Calculated properties

Calculations on a complex of a substitutional Cu impurity at the Zn site and an O vacancy defect (Cu_Zn–Vac_O) in zincite (ZnO) (charge +2, spin 1/2, about Cs symmetry, nucleus: Zn with 4 O at 1.95 to 2.01 Å, 3.15 Å from the atom with the most spin, mean of 2 alike) with PBEsol on HSE06 geometries (remark: the isotropic part lacks core polarization) yield an isotropic hyperfine coupling constant of ⁶⁷Zn of -0.87 MHz and a ⁶⁷Zn dipolar hyperfine coupling T (A∥ = a_iso + 2T) of 1.58 MHz.